Computed values

RhNiZn2 [Fm-3m]; BLYP; electronic density of states near the Fermi level (within about 0.2 eV) 0.347 states/eV per atom; mean Fermi speed 5.486 10⁵ m/s